Simulation summary

Calculations on A7 P (R-3m) with PET-OMAD-S (machine-learned potential) yield a G_VRH of 76.03 GPa, a Young's modulus (Voigt–Reuss–Hill average) of 168.0 GPa, a C11 of 206.5 GPa, a C12 of 38.19 GPa, a C13 of 23.84 GPa and a C33 of 97.32 GPa. Measurements on P (plastic crystal phase) find a shear modulus of 1.8 GPa. Measurements on P (white, I-43m) find a Young's modulus of 4.61 GPa.
With PET-OMAD-S (machine-learned potential), we obtain for Zr2InZn (P4/mmm, #123) a G_VRH of 45.45 GPa, a Young's modulus (Voigt–Reuss–Hill average) of 118.4 GPa, a C11 of 138.2 GPa, a C12 of 75.42 GPa, a C13 of 82.88 GPa and a C33 of 139.5 GPa.
Calculations on RbNiPF6 (P3, #143) with GGA-PBEsol yield a G_VRH of 3.15 GPa, a Young's modulus (Voigt–Reuss–Hill average) of 8.41 GPa, a C11 of 19.70 GPa, a C12 of 12.61 GPa, a C13 of 5.16 GPa and a C33 of 6.80 GPa.
With PET-OMat-S (machine-learned potential), we obtain for La3Y3Al2C2 (Fmmm, #69) a G_VRH of 45.65 GPa, a Young's modulus (Voigt–Reuss–Hill average) of 110.0 GPa, a maximum zone-centre vibrational frequency of the computational cell of 442.7 cm-1, an isotropic Poisson ratio (VRH) of 0.205, a longitudinal wave speed c_L in a polycrystal of 5.001 km s⁻¹ and a polycrystalline transverse sound velocity of 3.048 km s⁻¹.
Calculations on ordered TiPdGe0.5Si0.5 (R3m, #160) with PET-OMat-S (machine-learned potential) yield a G_VRH of 57.58 GPa, a Young's modulus (Voigt–Reuss–Hill average) of 152.6 GPa, a C11 of 234.1 GPa, a C12 of 107.9 GPa, a C13 of 95.24 GPa and a C33 of 246.4 GPa.
With rVV10, we obtain for Hf2TiSe6 (R-3) a G_VRH of 22.92 GPa, a Young's modulus (Voigt–Reuss–Hill average) of 56.86 GPa, a C11 of 109.3 GPa, a C12 of 24.89 GPa, a C13 of 13.00 GPa and a C33 of 43.54 GPa.
With PET-MAD-S 1.6 (machine-learned potential), we obtain for Ag2HgGeSe2Te2 (Fmm2, #42) a G_VRH of 13.27 GPa, a Young's modulus (Voigt–Reuss–Hill average) of 36.31 GPa, an isotropic Poisson ratio (VRH) of 0.368, a longitudinal wave speed c_L in a polycrystal of 3.162 km s⁻¹, a polycrystalline transverse sound velocity of 1.445 km s⁻¹ and an elastic Debye temperature θ_D of 157.0 K.
With PET-MAD-S 1.6 (machine-learned potential), we obtain for ordered Zn0.4Cd0.6Se0.2S0.8 (Cm, #8) a G_VRH of 21.24 GPa, a Young's modulus (Voigt–Reuss–Hill average) of 57.23 GPa, an isotropic Poisson ratio (VRH) of 0.347, a longitudinal wave speed c_L in a polycrystal of 4.364 km s⁻¹, a polycrystalline transverse sound velocity of 2.110 km s⁻¹ and an elastic Debye temperature θ_D of 246.5 K.
With PET-OMat-S (machine-learned potential), we obtain for LuInSe2 (R3m, #160) a G_VRH of 18.90 GPa, a Young's modulus (Voigt–Reuss–Hill average) of 48.57 GPa, a C11 of 64.25 GPa, a C12 of 21.83 GPa, a C13 of 23.43 GPa and a C33 of 74.11 GPa.
Calculations on Ag2CdSiTe4 (I-42m) with r²SCAN yield a G_VRH of 14.72 GPa, a Young's modulus (Voigt–Reuss–Hill average) of 39.79 GPa, a C11 of 57.67 GPa, a C12 of 38.74 GPa and a C13 of 38.48 GPa.
With PET-OMat-S (machine-learned potential), we obtain for VWRhPt (Pmmm, #47) a G_VRH of 130.8 GPa, a Young's modulus (Voigt–Reuss–Hill average) of 335.9 GPa, an isotropic Poisson ratio (VRH) of 0.284, a longitudinal wave speed c_L in a polycrystal of 5.348 km s⁻¹, a polycrystalline transverse sound velocity of 2.936 km s⁻¹ and an elastic Debye temperature θ_D of 398.9 K.
With MACE-MPA-0 (machine-learned potential), we obtain for MoNb2N3 (P6_3/mmc, #194) a G_VRH of 127.6 GPa, a Young's modulus (Voigt–Reuss–Hill average) of 338.3 GPa, a C11 of 498.1 GPa, a C12 of 212.0 GPa, a C13 of 236.7 GPa and a C33 of 543.1 GPa.
With PET-MAD-S 1.6 (machine-learned potential), we obtain for ordered Ge2.5Sn0.5N4 (R-3m, #166) a G_VRH of 154.6 GPa, a Young's modulus (Voigt–Reuss–Hill average) of 375.1 GPa, a C11 of 452.9 GPa, a C12 of 119.4 GPa, a C13 of 83.73 GPa and a C33 of 484.8 GPa.
With PET-OMAD-S (machine-learned potential), we obtain for Al3NP2 (P6_3mc, #186) a G_VRH of 43.03 GPa, a Young's modulus (Voigt–Reuss–Hill average) of 112.7 GPa, a C11 of 145.3 GPa, a C12 of 67.95 GPa, a C13 of 65.80 GPa and a C33 of 206.9 GPa.
Calculations on NbNS (Immm, #71) with PET-MAD-S 1.6 (machine-learned potential) yield a G_VRH of 74.33 GPa, a Young's modulus (Voigt–Reuss–Hill average) of 188.8 GPa, an isotropic Poisson ratio (VRH) of 0.270, a longitudinal wave speed c_L in a polycrystal of 6.641 km s⁻¹, a polycrystalline transverse sound velocity of 3.729 km s⁻¹ and an elastic Debye temperature θ_D of 507.9 K.
Calculations on Be3Hg5S6Se2 (P3m1, #156) with PET-OMat-S (machine-learned potential) yield a G_VRH of 17.42 GPa, a Young's modulus (Voigt–Reuss–Hill average) of 47.20 GPa, a C11 of 65.94 GPa, a C12 of 40.31 GPa, a C13 of 41.09 GPa and a C33 of 133.2 GPa.
With PET-MAD-S 1.6 (machine-learned potential), we obtain for NaLiMgTe2 (P3m1, #156) a G_VRH of 13.77 GPa, a Young's modulus (Voigt–Reuss–Hill average) of 34.54 GPa, a C11 of 49.94 GPa, a C12 of 18.37 GPa, a C13 of 10.55 GPa and a C33 of 36.35 GPa.
With SevenNet-0 (machine-learned potential), we obtain for Ba2La2O2Se2S (C2/m, #12) a G_VRH of 17.34 GPa, a Young's modulus (Voigt–Reuss–Hill average) of 44.67 GPa, a maximum zone-centre vibrational frequency of the computational cell of 509.1 cm-1, an alloy formation enthalpy from the C2/m parent compounds Ba2La2O2S3 and Ba2La2O2Se3 of -11.13 meV atom⁻¹, an isotropic Poisson ratio (VRH) of 0.288 and a longitudinal wave speed c_L in a polycrystal of 3.356 km s⁻¹.
With PET-MAD-S 1.6 (machine-learned potential), we obtain for Mo3Rh5 (Amm2) a G_VRH of 112.3 GPa, a Young's modulus (Voigt–Reuss–Hill average) of 289.6 GPa, an isotropic Poisson ratio (VRH) of 0.290, a longitudinal wave speed c_L in a polycrystal of 5.705 km s⁻¹, a polycrystalline transverse sound velocity of 3.104 km s⁻¹ and an elastic Debye temperature θ_D of 424.8 K.
With PET-OMat-S (machine-learned potential), we obtain for Sc2Nb2O7 (C2/m, #12) a G_VRH of 47.70 GPa, a Young's modulus (Voigt–Reuss–Hill average) of 127.0 GPa, a maximum zone-centre vibrational frequency of the computational cell of 741.2 cm-1, an isotropic Poisson ratio (VRH) of 0.331, a longitudinal wave speed c_L in a polycrystal of 6.771 km s⁻¹ and a polycrystalline transverse sound velocity of 3.403 km s⁻¹.
Calculations on YScV2O8 (I-4, #82) with PET-OMAD-S (machine-learned potential) yield a G_VRH of 57.02 GPa, a Young's modulus (Voigt–Reuss–Hill average) of 152.6 GPa, a maximum zone-centre vibrational frequency of the computational cell of 814.8 cm-1, an alloy formation enthalpy from the I41/a parent compounds ScVO4 and YVO4 of 10.56 meV atom⁻¹, an isotropic Poisson ratio (VRH) of 0.339 and a longitudinal wave speed c_L in a polycrystal of 7.124 km s⁻¹.
With GGA-PBEsol, we obtain for MgCdHg4Te6 (P3m1) a G_VRH of 13.16 GPa, a Young's modulus (Voigt–Reuss–Hill average) of 35.63 GPa, a C11 of 63.11 GPa, a C12 of 32.59 GPa, a C13 of 27.48 GPa and a C33 of 64.50 GPa.
Calculations on MgInAlO4 (Imma, #74) with MACE-MPA-0 (machine-learned potential) yield a G_VRH of 76.07 GPa, a Young's modulus (Voigt–Reuss–Hill average) of 196.5 GPa, an isotropic Poisson ratio (VRH) of 0.292, a longitudinal wave speed c_L in a polycrystal of 7.380 km s⁻¹, a polycrystalline transverse sound velocity of 4.001 km s⁻¹ and an elastic Debye temperature θ_D of 589.1 K.
Calculations on Zr2CrZn3 (R-3m, #166) with MACE-MPA-0 (machine-learned potential) yield a G_VRH of 42.80 GPa, a Young's modulus (Voigt–Reuss–Hill average) of 111.4 GPa, a C11 of 133.6 GPa, a C12 of 71.13 GPa, a C13 of 64.34 GPa and a C33 of 178.1 GPa.
With PET-OMat-S (machine-learned potential), we obtain for SrAg2S2 (I4_1/amd, #141) a G_VRH of 15.50 GPa, a Young's modulus (Voigt–Reuss–Hill average) of 40.99 GPa, a C11 of 58.96 GPa, a C12 of 14.82 GPa, a C13 of 28.91 GPa and a C33 of 103.3 GPa.
Calculations on V2CuAl (P4/mmm) with PET-OMat-S (machine-learned potential) yield a G_VRH of 70.46 GPa, a Young's modulus (Voigt–Reuss–Hill average) of 183.0 GPa, a C11 of 203.1 GPa, a C12 of 168.7 GPa, a C13 of 82.59 GPa and a C33 of 288.2 GPa.
With PET-OMat-S+D3(BJ) (machine-learned potential), we obtain for SrCaSeTe (R3m) a G_VRH of 26.70 GPa, a Young's modulus (Voigt–Reuss–Hill average) of 66.37 GPa, a C11 of 75.64 GPa, a C12 of 22.37 GPa, a C13 of 30.59 GPa and a C33 of 68.76 GPa.
Calculations on Ta4NbBi (Amm2) with SevenNet-l3i5 (machine-learned potential) (remark: doubtful: it relaxed to a cell whose proportions differ from the given one's by over 8%) yield a G_VRH of 18.49 GPa, a Young's modulus (Voigt–Reuss–Hill average) of 53.52 GPa, a maximum zone-centre vibrational frequency of the computational cell of 161.5 cm-1, an alloy formation enthalpy from the Cmmm parent compounds Nb5Bi and Ta5Bi of 11.02 meV atom⁻¹, an isotropic Poisson ratio (VRH) of 0.447 and a longitudinal wave speed c_L in a polycrystal of 3.626 km s⁻¹.
Calculations on Sc3RhNi2 (P4/mmm) with SevenNet-l3i5 (machine-learned potential) yield a G_VRH of 31.86 GPa, a Young's modulus (Voigt–Reuss–Hill average) of 87.93 GPa, a C11 of 171.9 GPa, a C12 of 99.80 GPa, a C13 of 98.21 GPa and a C33 of 162.8 GPa.
Calculations on InAl6P7 (R3m) with PET-OMat-S+D3(BJ) (machine-learned potential) yield a G_VRH of 43.48 GPa, a Young's modulus (Voigt–Reuss–Hill average) of 111.2 GPa, a C11 of 149.3 GPa, a C12 of 54.91 GPa, a C13 of 45.24 GPa and a C33 of 163.8 GPa.
With PET-OMAD-S+D3(BJ) (machine-learned potential), we obtain for ordered LiIn0.5Al0.5Se2 (I-4, #82) a G_VRH of 14.41 GPa, a Young's modulus (Voigt–Reuss–Hill average) of 38.57 GPa, a C11 of 51.26 GPa, a C12 of 30.32 GPa, a C13 of 35.71 GPa and a C33 of 53.77 GPa.
Calculations on YNaOS (R-3m) with SevenNet-l3i5 (machine-learned potential) yield a G_VRH of 33.37 GPa, a Young's modulus (Voigt–Reuss–Hill average) of 83.37 GPa, a C11 of 114.8 GPa, a C12 of 52.03 GPa, a C13 of 34.27 GPa and a C33 of 61.32 GPa.